Computed values

HSE06 run on C1 Li1 N2 Rb1 (space group P4/nmm) finished: theoretical lowest direct bandgap = 4.47 eV
HSE06 run on Al1 Co3 O6 (space group R3) finished: theoretical lowest direct bandgap = 3.94 eV
HSE06 run on I3 In1 V1 (space group P6₃/mmc) finished: theoretical lowest direct bandgap = 2.80 eV
r²SCAN run on wurtzite GaAs finished: theoretical lowest direct bandgap = 0.91 eV [lab value: GaAs (F-43m): band gap 1.42 eV (298 K, direct)]